DFT results

According to r2SCAN+rVV10, a Si atom (bonded to 2 Si and 2 Ti of the surface) of reacted SiI4 (split into Si (on Si and Ti) and 4 × I (on Ti)) on bare C54-TiSi2(001) (coverage 0.64 per nm²) (remark: the thin slab distorts; the surface is metastable, as it has a lower form; other products may be lower) has a distance from Si to the surface Si atom it is bonded to of 2.29 angstrom, a silicon–titanium bond distance to the surface of 2.86 angstrom and a vertical distance above the highest heavy atom of the adsorbate-free surface of 1.7 angstrom.
According to r2SCAN+rVV10, a surface Si atom (bonded to Si, and to 3 O of the adsorbate; 2.8 Å below the adsorbate-free surface's top heavy atom) beside reacted RuO4 (split into HORu (with H from the slab, on C) and 3 × O (on Si)) on CH3/Si(111) (1 ML, atop) (adsorbed at an areal density of 0.87/nm²) (remark: other products may be lower) has a d_Si-Si of 2.34 angstrom, a minimum Si–O bond distance to the adsorbed species of 1.60 angstrom and a longest Si–O(ads) bond length of 1.68 angstrom.